DFT results

formula, symmetry, system, method, remark, QE (λ = 248 nm) [%]
Hg2TeO5, Pna2_1, "wavelength: 248, thickness: 2000, diameter: 50, bias: 3, gap: HSE06, bands: semilocal, electron mobility: 100, permittivity: 15", "a photodiode's simulation (drift-diffusion from r2SCAN+rVV10 and HSE06, with an input set by hand)", with an input set by hand, 100